| Formula | Symmetry | Functional | Debye characteristic temperature from elastic data [K] |
|---|---|---|---|
| MgAl₂SnAs₄ | I4̄2m, #121 | PBEsol | 300.2 |